Calculated properties

| Compound | Theory | Shortest bond from adsorbate C to surface Ru [Å] | Shortest bond from adsorbate O to surface Ru [Å] | C-H bond length within the adsorbate [Å] | C-C bond length within the adsorbate [Å] | C-O bond length within the adsorbate [Å] |
|---|---|---|---|---|---|---|
| CHCHO on Ru(10-11) | rev-vdW-DF2 | 2.04 | 2.10 | 1.10 | 1.41 | 1.35 |